{"compound": "gas-phase dissociation AlMe2(iBu) → AlMe2 + iBu", "method": "ωB97M-V//ωB97X-D3(BJ)", "remark": "not checked against measurements", "bond dissociation energy at 0 K [eV]": 3.46}
{"compound": "HfOBr2 → HfOBr + Br (gas phase)", "method": "ωB97M-V//ωB97X-D3(BJ)", "remark": "not checked against measurements", "bond dissociation energy at 0 K [eV]": 4.33}
{"compound": "gas-phase dissociation RuCpCl(CO) → RuCl(CO) + Cp", "method": "r2SCAN-D4//ωB97X-D3(BJ)", "remark": "not checked against measurements; a ground state's spin is unsure", "bond dissociation energy at 0 K [eV]": 4.02}
{"compound": "gas-phase dissociation Ir(MeCp)(C4H6) → Ir(C4H6) + MeCp", "system": "ligand: butadiene", "method": "ωB97M-V//ωB97X-D3(BJ)", "remark": "not checked against measurements", "bond dissociation energy at 0 K [eV]": 5.54}
{"compound": "gas-phase dissociation IrCp(C2H4)(CO) → IrCp(C2H4) + CO", "method": "ωB97M-V//ωB97X-D3(BJ)", "remark": "not checked against measurements; far from the other functionals", "bond dissociation energy at 0 K [eV]": 2.50}
{"compound": "gas-phase dissociation ZnEt2(NMe3) → ZnEt(NMe3) + C2H5", "method": "PBE0-D3(BJ)//ωB97X-D3(BJ)", "remark": "not checked against measurements", "bond dissociation energy at 0 K [eV]": 2.74}
{"compound": "GeH2(C2H4) → GeH(C2H4) + H (gas phase)", "method": "CCSD(T)//ωB97X-D3(BJ)", "remark": "not checked against measurements", "bond dissociation energy at 0 K [eV]": 2.93}
{"compound": "gas-phase dissociation RhCp(CO)(OH2) → Rh(CO)(OH2) + Cp", "method": "ωB97M-V//ωB97X-D3(BJ)", "remark": "not checked against measurements", "bond dissociation energy at 0 K [eV]": 2.78}
{"compound": "cleavage of the Mo(PF3)2–PF3 bond in gas-phase Mo(PF3)3", "method": "B2GP-PLYP-D3(BJ)//ωB97X-D3(BJ)", "remark": "not checked against measurements; a ground state's spin is unsure", "bond dissociation energy at 0 K [eV]": 2.94}
{"compound": "gas-phase dissociation WF6(PMe3) → WF6 + PMe3", "method": "PBE0-D3(BJ)//ωB97X-D3(BJ)", "remark": "not checked against measurements", "bond dissociation energy at 0 K [eV]": 0.69}
{"compound": "NbF4Cl → NbF4 + Cl (gas phase)", "method": "r2SCAN-D4//ωB97X-D3(BJ)", "remark": "not checked against measurements", "bond dissociation energy at 0 K [eV]": 3.87}
{"compound": "gas-phase dissociation TeCl(OMe) → Te(OMe) + Cl", "method": "B2GP-PLYP-D3(BJ)//ωB97X-D3(BJ)", "remark": "not checked against measurements", "bond dissociation energy at 0 K [eV]": 2.67}